Calculated properties

With r2SCAN, we obtain for interstitial H in antifluorite Mg2Ge (Fm-3m) a volume occupied by a single inserted H atom of 1.4 Å3 and a net cell magnetic moment change ΔM for one added H atom of 0.00 μ_B.
Calculations on a Hᵢ center in ZnAl₂SnP₄ (No. 82) with SCAN (remark: in a cell of 16 atoms) yield a volume occupied by a single inserted H atom of 13.5 Å3.
With r2SCAN+rVV10, we obtain for a Hᵢ center in InMo₃Te₃ (No. 176) a volume occupied by a single inserted H atom of 1.4 Å3 and a net cell magnetic moment change ΔM for one added H atom of 0.00 μ_B.
Calculations on interstitial H in LiAlSnSiN4 (P21/c) with r2SCAN yield a volume occupied by a single inserted H atom of 7.1 Å3 and a net cell magnetic moment change ΔM for one added H atom of 0.00 μ_B.
Calculations on interstitial H in InSnTe2 (R-3m) with r2SCAN yield a volume occupied by a single inserted H atom of 31.2 Å3 and a net cell magnetic moment change ΔM for one added H atom of 0.00 μ_B.
Calculations on a Hᵢ center in MnAl₂O₄ spinel (No. 227) with r2SCAN+U yield a volume occupied by a single inserted H atom of 1.1 Å3 and a net cell magnetic moment change ΔM for one added H atom of 1 μ_B.